First-principles data

clean TiN(100) surface, C atom (in C4H12NSi; bonded to N and 3 C) of the adsorbed product of the step SiH2(NHtBu)2 → SiH2(NHtBu)* + NHtBu*, 0.86 nm⁻² coverage; r2SCAN ΔSCF on r2SCAN+rVV10 geometries (remark: not checked against measurements; the program warned about the relaxation's electronic state; the product may have lower forms); initial-state part of the C 1s shift (relative to C bonded to N and 3 C in gaseous SiH2(NHtBu)2, after adding the adsorbate-free surface's work function): 0.63 eV
nitrided SiO2 on the (0001) and (000-1) faces of 4H-SiC, C atom (bonded to 4 Si at 1.88 to 1.91 Å; 2.8 Å from the defect's centre; 1.3 Å into the 4H-SiC from the interface at the Si face (0001) of 4H-SiC) at interstitial H (charge 0; spin moment 1 μB; 1.5 Å into the amorphous SiO2 from the interface at the Si face (0001) of 4H-SiC) in a stack; PBEsol ΔSCF on HSE06 geometries (remark: atoms' shifts narrowly missed their lab check; one small model of the interface; includes a wider rearrangement of the stack; atoms move off their sites); initial-state component of the C 1s binding-energy shift, referenced to the average peak position inside pristine 4H-SiC: 0.14 eV; core-hole relaxation contribution to the C 1s chemical shift vs. the defect-free 4H-SiC interior average: 0.01 eV
clean hexagonal La2O3(0001), C atom (bonded to H and 2 O, and to O of the surface) of intact adsorbed HCOOH, 0.83 nm⁻² coverage; r2SCAN ΔSCF on r2SCAN+rVV10 geometries (remark: not checked against measurements; at best metastable, as a reacted form is lower; a bond of the surface opens); initial-state contribution to the C 1s core-level shift relative to C bonded to H and 2 O in gaseous HCOOH: -0.33 eV
Mo(110)-(2×1) with 0.5 ML of O in threefold hollow sites, C atom (in C9H24HfN3; bonded to 2 H, N and C; one of 3 alike) of reacted Hf(NEtMe)4 (split into C9H24HfN3 (on Mo and O) and C3H8N (on Mo)), 0.55 nm⁻² coverage; r2SCAN ΔSCF on r2SCAN+rVV10 geometries (remark: not checked against measurements; other products may be lower); initial-state part of the C 1s shift (relative to C bonded to 2 H, N and C in gaseous Hf(NEtMe)4, after adding the adsorbate-free surface's work function): 1.42 eV